| Crystal | Space group | Theory | Result |
|---|---|---|---|
| triclinic PuHCl$_4$ | P-1 | r2SCAN+rVV10 | absolute value of the spin moment μ$_S$ at the Pu site (SOC included) 4.53 Bohr magnetons; net μ$_{spin}$ (SOC) 4.85 μB per formula unit |
| rhombohedral Cu$_2$NiSn$_3$S$_8$ | R-3m | r2SCAN | absolute value of the spin moment μ$_S$ at the Ni site (SOC included) 1.41 Bohr magnetons |
| Tl2InVCl6 | P-1 | r2SCAN+U+rVV10 | absolute value of the spin moment μ$_S$ at the V site (SOC included) 1.76 Bohr magnetons |
| cubic HfMnRh$_2$ | Fm-3m | r2SCAN | absolute value of the spin moment μ$_S$ at the Mn site (SOC included) 4.10 Bohr magnetons; absolute value of the spin moment μ$_S$ at the Rh site (SOC included) 0.40 Bohr magnetons; net μ$_{spin}$ (SOC) 4.85 μB per formula unit |
| monoclinic PbMoP$_2$O$_8$ | C2/c | r2SCAN+U | absolute value of the spin moment μ$_S$ at the Mo site (SOC included) 1.05 Bohr magnetons |
| monoclinic CrAt$_2$ | C2/m | r2SCAN+rVV10 | absolute value of the spin moment μ$_S$ at the Cr site (SOC included) 3.81 Bohr magnetons |
| Cu10Mn2Fe3Sn5S20 | I222 | r2SCAN | absolute value of the spin moment μ$_S$ at the Mn site (SOC included) 4.14 Bohr magnetons; absolute value of the spin moment μ$_S$ at the Fe site (SOC included) 3.23 Bohr magnetons |
| V2Ir3Pt | Cmmm | r2SCAN | absolute value of the spin moment μ$_S$ at the V site (SOC included) 0.83 Bohr magnetons; net μ$_{spin}$ (SOC) 1.44 μB per formula unit |